Within DFT-HSE06, a (101)-oriented BaS₃ surface [P4̄2₁m] (top layer S, then Ba, from the bulk band edges) is found to have an electron affinity of 2.61 eV.

Within DFT-r2SCAN, Hf₃P₂ [Pnma] is found to have a N(EF) with SOC of 0.42 per eV per atom and a cohesive energy with SOC of 6.23 eV/atom.

Within DD-RSH-CAM, the P vacancy in Ga₃Al₂P₃S₃ [Pmm2] (site 1c at 0.5 0 0.74) (remark: further charges may be stable) is found to have a (3+/+) transition level above the valence band of 0.45 eV, a (3+/+) transition level below the conduction band of 2.51 eV, a (+/-) transition level above the valence band of 1.49 eV, a (+/-) transition level below the conduction band of 1.47 eV, a (-/3-) transition level above the valence band of 2.65 eV and a (-/3-) transition level below the conduction band of 0.31 eV.

H vacancy in C28H20Br2HgN8O2 [P-1] was studied in DFT-HSE06, where its (+/0) donor level above the valence band equals 1.43 eV, its (+/0) donor level below the conduction band equals 1.07 eV, its (0/-) acceptor level above the valence band equals 2.21 eV and its (0/-) acceptor level below the conduction band equals 0.28 eV.